Crystal & Space group & Method & Electron effective mass [m_e] \\
\hline
ordered Mg$_{0.25}$Cd$_{0.5}$Zn$_{0.25}$Te$_{0.5}$S$_{0.5}$ & P1, #1 & GLLB-SC & 0.17 \\